First-principles data

Bi6LaSr7Br2 (P4/mmm) by r²SCAN+rVV10 => second-highest principal plasma energy divided by the highest 1, α_sol (flat surface) 67 %, luminous transmittance in daylight (200 nm film) 3 %, localized surface plasmon resonance quality factor −ε1/ε2 at 555 nm 0.00, reflectance R at λ = 555 nm 20 %, reflectance difference between polarizations at 555 nm 1 points
PtPdLa2O5 (P2/m) by Meep, on r²SCAN with the gap of HSE06 => wire-grid polarizer extinction ratio at 193 nm 35.0 dB, optical transmission through the wire-grid polarizer (WGP) at 193 nm 28 %
orthorhombic ZnSnN2 (Pna21), (210) surface by r2SCAN meta-GGA => surface formation energy 1.68 J/m^2
Pd2Ti3LiO (Fd-3m) by r2SCAN meta-GGA => elastic shear modulus 55 GPa, Young's modulus (Y) 147 GPa
Ir2Al3 (Immm) by r2SCAN meta-GGA => volume per atom 13.8 Å^3/atom
Be4Cu3Pd (101) surface (I4/mmm) by r2SCAN meta-GGA => vacuum work function 4.69 eV
Ga3NaN3H (Cmc21) by HSE06 hybrid DFT => theoretical smallest direct band-gap energy Eg,dir 3.58 eV, ρ_calc 4.81 g/cm^3, energy relative to the most stable decomposition products 80 meV atom⁻¹
ordered Mg0.25Cd0.75Te2 (R-3) by r²SCAN+rVV10 => ρ_calc 6.30 g/cm^3, energy relative to the most stable decomposition products 31 meV atom⁻¹, energy of cohesion 2.54 eV per atom
Mo2KO4 (P-1), temperature: 900, bands: hse06, carriers: electrons, doping: 19 by phonons at Γ and the response to a field (r²SCAN) => εs (AMSET input) 13.3, effective polar-optical-phonon (POP) energy 43 meV
Gd2Mo4O15 (P-1) by r2SCAN meta-GGA (remark: the magnetic order is undecided) => largest local moment 6.88 μB, μ0M 0.00 T, magnetic energy difference ΔE = E_other − EFM (lowest-energy other order) 0.0 meV per magnetic atom
NiPtO2 (R-3m) by r2SCAN meta-GGA => compression modulus 225 GPa
MoCsBr4 (P21/c) by HSE06 hybrid DFT => theoretical band gap Eg 3.32 eV
BeSi2O5 (P2/c) by HSE06 hybrid DFT => theoretical smallest direct band-gap energy Eg,dir 7.69 eV
In16Mn7CdO32 (Cm) by r²SCAN+U => net magnetic moment μ 0.09 μ_B/atom
CaLa2Se4 (I-42d) by HSEsol => ε_inf 7.61, lowest zone-centre optical mode frequency 83 cm^-1, frequency of the highest optical mode at the Γ point (LO–TO splitting included) 231 cm^-1
CdCs2GeSe4 (100) surface (Pca21) by r²SCAN+rVV10 => surface formation energy 0.44 J/m^2
Al3Ga3In (001) surface (I4mm) by r2SCAN meta-GGA => surface formation energy 0.29 J/m^2
Hf3CN (Fddd) by r2SCAN meta-GGA => volume per atom 14.3 Å^3/atom
Cd3Hg3K2Po4Te3 (P3) by r²SCAN+rVV10 => net magnetic moment μ 0.00 μ_B/atom
SnHgRa2 (Fm-3m), temperature: 300 by Boltzmann equation in r²SCAN => average lattice thermal conductivity at room temperature from the Boltzmann transport equation with r2SCAN 0.43 W/(m K), lattice thermal conductivity along the least conductive direction at room temperature (BTE, r2SCAN) 0.43 W/(m K), max/min LTC anisotropy at room temperature (DFT-r2SCAN + BTE) 1.00, ⟨Γ/ω⟩ (phonon BTE, r2SCAN, 300 K) 5.98 %, relative coherence contribution to the lattice thermal conductivity at room temperature (BTE, r2SCAN) 12.82 %
Sn2Cs4Br3Cl9 (P4mm) by r2SCAN meta-GGA => ΔEf -1.71 eV per atom
Rb3ScP2O8 (P-3m1) by r2SCAN meta-GGA => ε_inf 2.80, lowest zone-centre optical mode frequency -21 cm^-1, frequency of the highest optical mode at the Γ point (LO–TO splitting included) 1154 cm^-1
Y3O2NS (P63mc) by HSE06 hybrid DFT => volume per atom 16.8 Å^3/atom
Y2Zr3Pt6Sb6 (Cm) by r²SCAN with independent particles and HSE06's gap, where absorption reaches 1 per μm (remark: by direct transitions alone, 0.48 eV above the indirect gap) => threshold energy hν for an absorption coefficient of 1 per micron 1.52 eV
Sn3Zn4O10 (Pmn21) by DD-RSH-CAM with spin-orbit coupling => theoretical DD-RSH-CAM direct–fundamental gap difference Eg,dir − Eg 0.00 eV
Cu2B2Se3S (Pmn21) by HSEsol (remark: without LO-TO splitting) => highest optical phonon frequency at Γ 742 cm^-1
Mg3B4O (P-3m1), spin-orbit: if heavy by anisotropic Eliashberg theory in r²SCAN => anisotropic Migdal–Eliashberg critical temperature Tc (r²SCAN, SOC-corrected where applicable) 33.9 K
BaWSiN4 (P63) by r2SCAN meta-GGA => ΔEf -1.12 eV per atom
NH4Na2Tl3Be2InAlF14 (P1) by HSE06 hybrid DFT => theoretical smallest direct band-gap energy Eg,dir 4.93 eV
MgZn2O3 (P3m1), temperature: 300 by r2SCAN meta-GGA => max. principal κL (300 K, BTE, r2SCAN) 40.50 W/(m K), isotropic average of the lattice thermal conductivity tensor at room temperature without isotopic disorder (phonon Boltzmann equation, r2SCAN meta-GGA) 39.73 W/(m K), four-phonon scattering fraction for heat-carrying modes at room temperature from the Boltzmann transport equation with r2SCAN 7.4 %, thermal-conductivity-weighted median phonon mean free path at room temperature from r2SCAN BTE calculations 76.4 nm, κL along a at room temperature (BTE, r2SCAN) 40.50 W/(m K), b-axis κl at room temperature obtained by solving the BTE with the r²SCAN functional 40.50 W/(m K)
Ba2Ge (P-62m) by r2SCAN meta-GGA => elastic shear modulus 12 GPa, Young's modulus (Y) 32 GPa
Nb2TaTl2S6 (R32) by r²SCAN+rVV10, from the Fermi surface => mean intraband plasma frequency 2.08 eV